r2SCAN meta-GGA run on PbGeO3 (R-3) finished: conduction-band density of states effective mass = 3.36 mₑ, m*e along the lightest axis = 0.88 mₑ, largest principal value of the conduction-band effective mass tensor = 0.98 mₑ, CB to CB+1 separation ΔE at the CBM k-point = 0.94 eV, hole density-of-states effective mass = 0.99 mₑ, effective hole mass mh* along the direction of smallest mass = 0.62 mₑ
r2SCAN meta-GGA run on Tl2SnAs2Se6 (P-3) finished: conduction-band density of states effective mass = 0.40 mₑ, m*e along the lightest axis = 0.36 mₑ, largest principal value of the conduction-band effective mass tensor = 0.42 mₑ, CB to CB+1 separation ΔE at the CBM k-point = 1.26 eV, hole density-of-states effective mass = 3.57 mₑ, effective hole mass mh* along the direction of smallest mass = 0.79 mₑ